DFT results

WC predicts that Fe3Al2Pb (space group P-3m1) has a DOS near EF (about ±0.2 eV) of 1.051 states/eV per atom, a spin polarization around the Fermi energy of -57.35 % and a max. atomic spin moment ms of 0.583 Bohr magnetons.

AM05 gives Fr2CuCl5 (space group P4/mmm) a heat of formation of -1.11 eV atom⁻¹.

GW (G0W0@HSE06) predicts that NaH3N3C3O3Cl (space group R3m) (-1.5% biaxial strain in the (0001) plane) has a theoretical direct gap Eg,dir of 8.968 eV.

DFT-PBEsol gives PtAgCu2 (space group P4mm) a heat of formation of -0.01 eV atom⁻¹.